Compound	Space group	System	Functional	Result
Mg3CdH6F2	Amm2	-	DFT (PBEsol)	formation energy -0.87 eV per atom
HfWN$_{2}$	P$\bar{6}$m2, no. 187	-	rev-vdW-DF2	density of states within about 0.4 eV of the Fermi level 0.192 states/eV per atom
Ta$_{2}$Si	I4/mcm, no. 140	neutral point defect V$_\text{Ta}$, 24-atom cell	DFT (PBEsol)	mean outward shift of the defect site's first shell of neighbours -0.021 Å; largest shift of a host atom 0.180 Å
Ge$_{4}$H	-	sheet, with F for the outermost H	revPBE+D3(BJ)	electron affinity 6.94 eV